First-principles data

calcium-doped tetragonal ZrO2 (space group P42/nmc) with Ca on 6.25% of its cation sites and compensating vacancies on 3.12% of its O sites, epitaxially strained to the (111) plane of the polar phase at +2% biaxial strain, in its own lowest-energy orientation, single Zr30Ca2O62 SQS; r²SCAN+rVV10 (remark: this method missed its lab check; the tetragonal cell is distorted, and is tetragonal only on average); mean static dielectric constant at fixed strain 33.4; strain-clamped static relative permittivity normal to the film, c axis at about 55° to the normal 26.3; lowest principal static κ at fixed strain 23.9; intermediate principal low-frequency dielectric constant at constant strain, ionic plus electronic 28.6; largest principal low-frequency dielectric constant, clamped (fixed strain) 47.8
ZrCl4 + SiH2Cl2 → ZrHCl3 + SiHCl3 ligand-exchange transition state in the gas phase, on the singlet potential energy surface; ωB97X-D3(BJ); imaginary frequency ν‡ (absolute value) 131 cm^-1; d(Zr–Si) of the additional bond between the reactants 2.97 Å; Zr-Si MBO (additional reactant–reactant bond) 0.21; d(Zr–Cl) of the additional bond between the reactants 2.77 Å; Zr-Cl MBO (additional reactant–reactant bond) 0.33; Hirshfeld partial charge summed over the first reactant's atoms -0.07 e
dimerized Si(100) (2×1) fully covered by OH/H pairs, one per dimer, with the OH groups in line along one side of the row, Al atom (bonded to 3 Cl, and to O of the surface) of intact adsorbed AlCl3, coverage 0.85 × 10¹⁴ cm⁻²; HSE06 ΔSCF on r²SCAN+rVV10 geometries (remark: not checked against measurements); Al 2p3/2 binding energy shift relative to Al bonded to 3 Cl in gas-phase AlCl3 -3.00 eV
formation of [WO(C2H2O3)(OH)2(H2O)] from [WO2(OH)2(H2O)2] and C2H4O3 in aqueous solution with release of 2 H2O, ligand, in any protonation state: glycolate; ωB97M-V/SMD//B3LYP-D4 with 12 explicit outer waters (remark: not checked against measurements, and ωB97M-V/SMD's mean absolute error on binding constants is 1.8 log units); log K value for the reaction at 25 °C 5.9; ΔG°_rxn(25 °C) -33.8 kJ/mol
Ir6 cluster adsorbed on the clean (-111) surface of monoclinic HfO2, most stable configuration found, no reaction with the surface; PBEsol (remark: the same calculation in r2SCAN+rVV10 missed its lab check; rests on an intact structure that is metastable against reacting with the surface); cluster binding energy per atom vs. separated adatoms on the surface (positive = bound) 2.33 eV; energy required to detach a single atom from the cluster onto the bare surface as an isolated adatom 2.52 eV; ΔE per atom relative to bulk metal 2.53 eV; binding energy per atom relative to free atoms (positive = bound) 5.84 eV; ΔE of fission into supported clusters of size 4 and 2 2.72 eV; ΔE of fission into supported clusters of size 3 and 3 2.60 eV
reaction CpH* → (Cp)* + H* on Rh(111) precovered with 7.9 CO per nm², supercell area of 1.01 nm²; optB88-vdW//rev-vdW-DF2 (remark: not checked against measurements); ΔE of reaction with adsorbates at infinite separation -0.42 eV
gas-phase reaction SiCl3(OiPr) → SiCl3(OH) + propene; transition-state theory on PBE0-D3(BJ) (remark: not checked against measurements); log10 k∞ (s⁻¹) at 200 °C -10.3; log10 k∞ (s⁻¹) at 300 °C -6.0; log10 k∞ (s⁻¹) at 400 °C -3.0
YAG (Y3Al5O12) (Ia-3d), Mo on Al's site, on the 16a site with 6 O neighbours at a mean 1.92 Å; r2SCAN; d_min(Mo–O), q = 0 2.10 Å; off-center displacement of Mo (charge state 0) 0.00 Å